Q: What does DFT (PBE) give for the (010) surface of ZrP2 in Pnma (7.0 Å film) (remark: doubtful: it includes the strain energy of another functional's geometry)?
A: The surface energy is 1.45 J/m².

Task: estimate the PBE+D3(BJ) result for a (110) slab of SrCa2F6 in Immm (9.8 Å film) (remark: doubtful: it includes the strain energy of another functional's geometry).
Answer: surface energy 0.52 J/m²

Q: What does DFT (PBE) give for a (110) slab of chalcopyrite copper aluminum diselenide in I-42d (10.0 Å film)?
A: The surface energy is 0.35 J/m².

Q: What does MACE-MPA-0 (machine-learned potential) give for a (11-20) slab of InAlO3 in R3m (6.5 Å film)?
A: The surface energy is 1.10 J/m².

Task: estimate the DFT (r2SCAN) result for a (10-10) slab of Ti3CN2 in P-3m1 (10.5 Å film) (remark: doubtful: it includes the strain energy of another functional's geometry).
Answer: surface energy 3.18 J/m²

Task: estimate the DFT (PBE) result for the (001) surface of Ta3Ge5Si in C2 (20.3 Å film).
Answer: surface energy 1.66 J/m²

Q: What does DFT (PBEsol) give for a (100) slab of Zr2N in P4_2/mnm (13.4 Å film)?
A: The surface energy is 2.63 J/m².

Q: What does PET-OMat-S (machine-learned potential) give for a (10-10) slab of HfTi2N3 in P-3m1 (5.3 Å film)?
A: The surface energy is 2.56 J/m².

Q: What does PET-OMat-S (machine-learned potential) give for the (0001) surface of hcp Li in P63/mmc (5.0 Å film)?
A: The surface energy is 0.46 J/m².

Task: estimate the DFT (LDA) result for the (110) surface of CuTlSe2 in I-42d (4.1 Å film) (remark: doubtful: it includes the strain energy of another functional's geometry).
Answer: surface energy 0.46 J/m²

Q: What does DFT (PBEsol) give for a (11-20) slab of hexagonal zinc selenide (8.0 Å film)?
A: The surface energy is 0.36 J/m².
Experiment gives ZnSe (F-43m) a surface energy of 0.6 J/m² ((110) face, fracture energy, fracture experiments).

Q: What does DFT (r2SCAN) give for a (10-10) slab of LiAuSn2 in P-3m1 (15.0 Å film) (remark: doubtful: it includes the strain energy of another functional's geometry)?
A: The surface energy is 0.73 J/m².